- triclinic ordered Sn₀.₅Ge₀.₄₃₇₅Si₀.₀₆₂₅ (space group #1), Al_Sn defect (site 3 of 8), 1 in every 16 substituted: DFT (LDA) ΔE_sub -0.03 eV
- hexagonal Zr₄ZnGaC₂ (space group #187), Ta_Zr defect (site 1 of 2), 1 in every 16 substituted: PET-OMat-S (machine-learned potential) ΔE_sub 0.15 eV